DFT results

Formula & Symmetry & Method & Computed VBM–CBM gap [eV] \\
\hline
ScAl6BN8 & P3m1 & TPSS & 2.8 \\